Calculated properties

Compound  Space group  System  Theory  Remark  Electron affinity [eV]
As2 Yb1 Zn2  P3̄m1  (112̄0) facet, 8.3 Å film  r²SCAN+SOC  -  3.18
N2 O1 Ta1 Y1  Pmc2₁  (110) facet, 9.4 Å film  HSE06 hybrid DFT  -  2.93
Pb1 Se5 Sr4  I4/m  (100) facet, 14.7 Å film  r²SCAN+rVV10  -  2.19
Al2 Ga1 P3  Cmc2₁  (010) facet, 10.0 Å film  rMGGAC  doubtful: the run may have ended in a false, metastable or unconverged electronic or spin state  3.56